Simulation summary

formula  system  method  remark  result
N_O-H complex near the a-Al2O3/a-InGaZnO4 interface  in the amorphous InGaZnO4, 2.5 Å away from interface 1  DFT-r2SCAN  one site in one model; includes a wider rearrangement of the stack; its depth differs with its charge; not checked against measurements  reaction energy for defect passivation using H2 molecules as source or sink of atoms, Fermi level at the middle of the amorphous InGaZnO4 band gap (exothermic negative) -1.74 eV
N_O-H complex near the amorphous Al2O3/bixbyite In2O3(001) interface  in the bixbyite In2O3 region, d = 0.1 Å from interface 1  HISS  one site in one model; includes a wider rearrangement of the stack; not checked against measurements  reaction energy ΔE for passivation with a reservoir of H2 molecules and the Fermi level in the middle of the bixbyite In2O3 band gap (exothermic if ΔE < 0) -1.89 eV
carbon dangling bond (three silicon neighbors) with added hydrogen near the interface between SiO2 and the polar faces of 4H-SiC (model 3)  0.9 Å deep in 4H-SiC, interface 2, C-face (000-1) 4H-SiC/SiO2  HISS  one site in one model; a lower structure may be missing; the same calculation in HSE06 missed its lab check  ΔEr for passivation at EF = (Ec + Ev)/2 of 4H-SiC (atoms exchanged with H2 molecules, negative = exothermic) -2.24 eV
N on Si's site with added H near the interface of SiO2 on Si(001)  2.8 Å into the Si from interface 1  DFT-r2SCAN  one site in one model; includes a wider rearrangement of the stack; not checked against measurements  passivation reaction energy referenced to molecular H2 (EF at Si mid-gap, negative = exothermic) -0.75 eV
defect complex of an oxygen vacancy and an added hydrogen atom near the a-Al2O3/a-InGa3Zn2O8 heterointerface  in the amorphous Al2O3, 2.0 Å away from interface 1  DFT-HSE06  one site in one model; includes a wider rearrangement of the stack; an unsure charge correction; a lower structure may be missing; the passivant doesn't stay bonded at the defect; not checked against measurements  reaction energy for defect passivation using H2 molecules as source or sink of atoms, Fermi level at the middle of the amorphous InGa3Zn2O8 band gap (exothermic negative) -2.70 eV
Sn_Zn-H complex near the a-Al2O3/a-InGaZn4O7 interface  in the amorphous InGaZn4O7, 6.8 Å away from interface 1  HISS  one site in one model; not checked against measurements  reaction energy for defect passivation using H2 molecules as source or sink of atoms, Fermi level at the middle of the amorphous InGaZn4O7 band gap (exothermic negative) -1.32 eV
defect complex of an oxygen vacancy and an added hydrogen atom near the a-HfO2/a-InGaZnO4 heterointerface  in the amorphous HfO2, 0.0 Å away from interface 1  DFT-HSE06  one site in one model; includes a wider rearrangement of the stack; a lower structure may be missing; the passivant doesn't stay bonded at the defect; its depth differs with its charge; not checked against measurements  reaction energy for defect passivation using H2 molecules as source or sink of atoms, Fermi level at the middle of the amorphous InGaZnO4 band gap (exothermic negative) -2.09 eV
V_O with added H near the a-SiO2/a-InGaZnO4 interface (model 2)  in the amorphous InGaZnO4, 3.2 Å away from interface 1  DFT-r2SCAN  one site in one model; a nearby site is lower; a lower state of another sort isn't counted; a lower structure may be missing; the passivant doesn't stay bonded at the defect; includes a wider rearrangement of the stack; an unsure charge correction; not checked against measurements  reaction energy for defect passivation using H2 molecules as source or sink of atoms, Fermi level at the middle of the amorphous InGaZnO4 band gap (exothermic negative) -3.00 eV
an O vacancy with added 2 H near the interface of amorphous HfO2 on amorphous In3GaZn2O8  2.9 Å into the amorphous In3GaZn2O8 from interface 1  HISS  one site in one model; includes a wider rearrangement of the stack; a lower structure may be missing; the passivant doesn't stay bonded at the defect; not checked against measurements  reaction energy for defect passivation using H2 molecules as source or sink of atoms, Fermi level at the middle of the amorphous In3GaZn2O8 band gap (exothermic negative) -2.42 eV
Ge dangling bond (backed by two Si and one Ge) with added H near the interface of SiO2 on relaxed Si0.75Ge0.25(001)  located in Si0.75Ge0.25, interface 1 at a distance of 0.9 Å  DFT-HSE06  one site in one model; a lower structure may be missing; this method missed its lab check  final-minus-initial energy of the passivation reaction, exchanging atoms with molecular H2, at EF = Ev + Eg/2 of Si0.75Ge0.25 -0.98 eV
Ti_In-H complex near the a-Al2O3/a-In3GaZn2O8 interface  in the amorphous In3GaZn2O8, 2.3 Å away from interface 1  HISS  one site in one model; not checked against measurements  reaction energy for defect passivation using H2 molecules as source or sink of atoms, Fermi level at the middle of the amorphous In3GaZn2O8 band gap (exothermic negative) -1.96 eV
defect complex of an oxygen vacancy and an added hydrogen atom near the a-HfO2/a-In2O3 heterointerface  in the amorphous In2O3, 0.6 Å away from interface 1  HISS  one site in one model; a lower structure may be missing; the passivant doesn't stay bonded at the defect; includes a wider rearrangement of the stack; not checked against measurements  reaction energy for defect passivation using H2 molecules as source or sink of atoms, Fermi level at the middle of the amorphous In2O3 band gap (exothermic negative) -3.44 eV
O vacancy with 2 added H atoms near the amorphous HfO2/amorphous InGaZn4O7 interface  in the amorphous InGaZn4O7, 2.7 Å away from interface 1  HISS  one site in one model; includes a wider rearrangement of the stack; a lower structure may be missing; the passivant doesn't stay bonded at the defect; not checked against measurements  reaction energy for defect passivation using H2 molecules as source or sink of atoms, Fermi level at the middle of the amorphous InGaZn4O7 band gap (exothermic negative) -3.92 eV
N dangling bond (backed by three Ga) with added H near the interface of SiO2 on the polar faces of GaN  depth 1.1 Å in the GaN, N-polar (000-1) face against SiO2, interface 2  DFT-HSE06  one site in one model; a lower structure may be missing; not checked against measurements  final-minus-initial energy of the passivation reaction, exchanging atoms with molecular H2, at EF = Ev + Eg/2 of GaN -2.42 eV